Q: What does PBEsol give for Cu<sub>2</sub>HgGeSTe<sub>2</sub>Se in Cm (with the lattice vectors of Cu<sub>2</sub>HgSiSTe<sub>2</sub>Se)?
A: The lowest zone-center optical phonon frequency (negative if imaginary) is 27.11 cm-1.

Task: estimate the MACE-MPA-0 (machine-learned potential) result for SrPdAuSi<sub>2</sub> in I-4m2 (under uniaxial strain of +1.2% in the [110] direction).
Answer: lowest zone-center optical phonon frequency (negative if imaginary) 54.84 cm-1